Simulation summary

When CsCl-type AlIr (at the lattice parameters of AlCu) is calculated with SevenNet-l3i5 (machine-learned potential) (remark: without LO-TO splitting), the ω$_{max}$(Γ) is 289 cm^-1.

When ThNi2 (P6/mmm) is calculated with MACE-MPA-0 (machine-learned potential) (remark: without LO-TO splitting), the ω$_{max}$(Γ) is 195 cm^-1.

We ran EAM (force field) on NiAl$_{5}$ (No. 12) (remark: without LO-TO splitting) and found that its ω$_{max}$(Γ) is 401 cm^-1.

When beta-LiGaO$_{2}$ is calculated with DFT (PBEsol) (remark: without LO-TO splitting), the ω$_{max}$(Γ) is 689 cm^-1.

We ran MACE-MPA-0 (machine-learned potential) on ordered In$_{0.75}$Ga$_{0.25}$As$_{0.75}$Sb$_{0.25}$ (No. 38) (remark: without LO-TO splitting) and found that its ω$_{max}$(Γ) is 207 cm^-1.

When ZrSiC$_{2}$ (No. 186) (-2.25% uniaxial deformation along [0001]) is calculated with DFT (r2SCAN) (remark: without LO-TO splitting), the ω$_{max}$(Γ) is 849 cm^-1.

When ordered SrZr$_{0.5}$Ti$_{0.5}$O$_{3}$ (No. 225) is calculated with DFT (PBEsol) (remark: without LO-TO splitting), the ω$_{max}$(Γ) is 844 cm^-1.

When FeCu2PtNi4 (P4mm) is calculated with MACE-MPA-0 (machine-learned potential) (remark: without LO-TO splitting), the ω$_{max}$(Γ) is 253 cm^-1.